Calculated properties

According to rev-vdW-DF2, LiNb2O4H (space group R-3m) has a mass per unit volume of 5.67 g/cm^3 and a decomposition energy ΔEd (compound minus competing phases) of 14 meV per atom.